DFT results

Q: What does r2SCAN+rVV10 give for LiHg₁₂ (Im3̄)?
A: The elastic shear modulus is 4 GPa and the Young modulus is 13 GPa.